Computed values

At the r2SCAN level, the recoil ejection of Cl from the surface of initially adsorbate-free Cu(111) slab with Cl added at an areal density of 9.1 nm⁻² (kick along the outward normal to the Cl atom, which has 3 Cl-Cu bonds to the surface and is outermost, 0.66 nm² cell at 0 K) shows a mean length of its Cl-Cu bonds to the surface before the kick of 2.38 Å, a pre-recoil Bader charge Q_B of the Cl that receives the kick of -0.48 e and a mean Bader charge on the bonded Cu neighbors before the kick of 0.28 e.